Simulation summary

The ligand transfer F* + HI → I* + HF, which hands I to a top Si atom (originally bonded to 3 O and 1 F) on amorphous SiO2 with 4.1 F per nm² (1.45 nm² cell) was studied in r2SCAN+rVV10 (remark: not checked against measurements; one patch of a glass that a learned potential made; the surface is metastable, as it has a lower form), where its adsorption energy before reaction (negative if bound) equals -0.30 eV, its reaction energy ΔE = E(separated products) − E(separated reactants) equals 0.81 eV, its reaction energy with products still adsorbed, relative to the separated reactants equals 0.59 eV and its energy to desorb the gaseous product equals 0.22 eV.